Simulation summary

MgCdHg₄S₆ (Cm) was studied in LAK (remark: doubtful: it includes the strain energy of another functional's geometry), where its energy of mixing from CdHg2S3 and MgHg2S3 in the Cmc21 structure equals 1.572 meV/atom.